DFT results

Crystal; System; Theory; Remark; Result
BP (F-43m) with Mg on 6.25% of the B sites (2.7×10²¹ cm⁻³); periodic array of neutral dopants, at the undoped r2SCAN lattice, no spin-orbit coupling; r2SCAN; the same calculation in HSE06 missed its lab check; "optical effective mass of the undoped host at the same hole concentration in the rigid-band approximation 0.446 m0; unscreened free-carrier plasma energy from rigid emptying of the undoped host's valence bands to the same hole concentration 2.88 eV"
Zn-doped SiGe (F-43m, 3.7×10²⁰ cm⁻³, 1.56% of Ge sites substituted); non-SOC calculation, ordered alloy host at its undoped r2SCAN lattice constants, periodic neutral impurity array; LAK on r2SCAN geometries; the same calculation in HSE06 missed its lab check; "optical effective mass of the undoped host at the same hole concentration in the rigid-band approximation 0.334 m0; unscreened free-carrier plasma energy from rigid emptying of the undoped host's valence bands to the same hole concentration 1.74 eV"
BAs (F-43m) with C on 6.25% of the As sites (2.3×10²¹ cm⁻³); periodic array of neutral dopants, at the undoped r2SCAN lattice, no spin-orbit coupling; TASK on r2SCAN geometries; the same calculation in HSE06 missed its lab check; "optical effective mass of the undoped host at the same hole concentration in the rigid-band approximation 0.342 m0; unscreened free-carrier plasma energy from rigid emptying of the undoped host's valence bands to the same hole concentration 3.03 eV"
2H-WS2 (P63/mmc) with Sb on 1% of the S sites (3.7×10²⁰ cm⁻³); bulk layered crystal, periodic array of neutral dopants, at the undoped r2SCAN+rVV10 lattice, no spin-orbit coupling; LAK on r2SCAN+rVV10 geometries; the same calculation in HSE06 missed its lab check; "optical effective mass of the undoped host at the same hole concentration in the rigid-band approximation 0.692 m0; unscreened free-carrier plasma energy from rigid emptying of the undoped host's valence bands to the same hole concentration 0.856 eV"
anatase TiO₂:H (I41/amd) with H_O on 0.781% of O sites, 4.6×10²⁰ cm⁻³; neutral dopants on a regular lattice, r2SCAN cell of the dopant-free crystal, SOC off; r2SCAN; the same calculation in HSE06 missed its lab check; "optical effective mass of the undoped host in the rigid-band approximation at the same electron concentration 0.771 m0; unscreened ħω_p (undoped host, rigid bands, same electron concentration) 0.904 eV"
Be-doped GaP (F-43m, 7.7×10²⁰ cm⁻³, 3.12% of Ga sites substituted); neutral dopants on a regular lattice, r2SCAN cell of the dopant-free crystal, SOC off; LAK on r2SCAN geometries; the same calculation in HSE06 missed its lab check; "optical effective mass of the undoped host at the same hole concentration in the rigid-band approximation 0.486 m0; unscreened free-carrier plasma energy from rigid emptying of the undoped host's valence bands to the same hole concentration 1.48 eV"
GaP (F-43m) with Se on 1.56% of the P sites (3.9×10²⁰ cm⁻³); periodic array of neutral dopants, at the undoped r2SCAN lattice, no spin-orbit coupling; TASK on r2SCAN geometries; the same calculation in HSE06 missed its lab check; "optical effective mass of the undoped host in the rigid-band approximation at the same electron concentration 0.356 m0; unscreened ħω_p (undoped host, rigid bands, same electron concentration) 1.22 eV"
Si-doped BP (F-43m, 6.7×10²⁰ cm⁻³, 1.56% of B sites substituted); neutral dopants on a regular lattice, r2SCAN cell of the dopant-free crystal, SOC off; TASK on r2SCAN geometries; the same calculation in HSE06 missed its lab check; "optical effective mass of the undoped host in the rigid-band approximation at the same electron concentration 0.352 m0; unscreened ħω_p (undoped host, rigid bands, same electron concentration) 1.62 eV"
cubic SrTiO3 (Pm-3m) with W on 3.7% of the Ti sites (6.2×10²⁰ cm⁻³); periodic array of neutral dopants, at the undoped r2SCAN lattice, no spin-orbit coupling; LAK on r2SCAN geometries; the same calculation in HSE06 missed its lab check; "optical effective mass of the undoped host in the rigid-band approximation at the same electron concentration 0.774 m0; unscreened ħω_p (undoped host, rigid bands, same electron concentration) 1.49 eV"
α-phase Ga₂O₃ (R-3c) where Ti occupies 1.56% of the Ga sites, dopant density 6.5 × 10²⁰ cm⁻³; q = 0 dopants in a periodic supercell, undoped-host r2SCAN lattice parameters, 1 site symmetry, scalar-relativistic; r2SCAN; "the same calculation in HSE06 missed its lab check; another form is close in energy, and other methods may prefer it; dopant states pin the Fermi level, so the carrier count is an estimate"; "optical effective mass of the undoped host in the rigid-band approximation at the same electron concentration 0.277 m0; unscreened ħω_p (undoped host, rigid bands, same electron concentration) 0.622 eV"
Br-doped 2H-WSe₂ (P63/mmc, 6.25% of Se sites substituted, 2.0×10²¹ cm⁻³); bulk layered compound, periodic impurities in the neutral charge state, lattice vectors from r2SCAN+rVV10 before doping, SOC off; TASK on r2SCAN+rVV10 geometries; "the same calculation in HSE06 missed its lab check; the sampled k-points may miss some valleys"; "optical mass of the pristine host at the same free-electron density with compensating jellium 0.636 m0; bare plasma frequency ωp of the dopant-free host with equally many electrons in jellium 2.09 eV"
Fd-3m diamond containing 1.4×10²¹ cm⁻³ of substitutional B (0.781% of all C sites); neutral dopants on a regular lattice, r2SCAN cell of the dopant-free crystal, SOC off; LAK on r2SCAN geometries; the same calculation in HSE06 missed its lab check; "optical effective mass of the undoped host at the same hole concentration in the rigid-band approximation 0.492 m0; unscreened free-carrier plasma energy from rigid emptying of the undoped host's valence bands to the same hole concentration 1.97 eV"
cubic BN (F-43m) with S on 6.25% of the N sites (5.3×10²¹ cm⁻³); periodic array of neutral dopants, at the undoped r2SCAN lattice, no spin-orbit coupling; TASK on r2SCAN geometries; the same calculation in HSE06 missed its lab check; "optical effective mass of the undoped host in the rigid-band approximation at the same electron concentration 0.456 m0; unscreened ħω_p (undoped host, rigid bands, same electron concentration) 4.01 eV"
Be-doped AlSb (F-43m, 6.25% of Al sites substituted, 1.1×10²¹ cm⁻³); neutral dopants in a periodic supercell, lattice constants fixed at the undoped r2SCAN+rVV10 values, without SOC; HSE06 on r2SCAN geometries; this method missed its lab check; "optical effective mass of the undoped host at the same hole concentration in the rigid-band approximation 0.437 m0; unscreened free-carrier plasma energy from rigid emptying of the undoped host's valence bands to the same hole concentration 1.84 eV"
Tl-substituted Si₃Ge (P-4m2, 6.25% of Ge atoms replaced, dopant density 7.5×10²⁰ cm⁻³); non-SOC calculation, ordered alloy host at its undoped r2SCAN lattice constants, periodic neutral impurity array; HSE06 on r2SCAN geometries; this method missed its lab check; "optical effective mass of the undoped host at the same hole concentration in the rigid-band approximation 0.348 m0; unscreened free-carrier plasma energy from rigid emptying of the undoped host's valence bands to the same hole concentration 1.73 eV"